Calculated properties

Q: What does r2SCAN give for fluorine diffusing interstitially in Ta2C [P-3m1] (at the energy maximum along the (001) in-plane migration path, 3 Ta and 1 C around F)?
A: The ħω of F (softer of two modes perpendicular to the path, fixed host) is 63 meV and the higher F vibrational frequency ħω normal to the jump path in a rigid host lattice is 75 meV.

Q: What does r2SCAN give for F trapped at a vacancy of N in Ta4N3 [I4/mmm] (the lowest of the inequivalent N sites, F next to 5 Ta and 4 N)?
A: The F LVM energy (lowest of 3 modes, fixed host) is 35 meV, the intermediate ħω of the three localized F modes in a rigid host lattice is 35 meV and the energy of the highest of the three local vibrational modes of F in a frozen host lattice is 63 meV.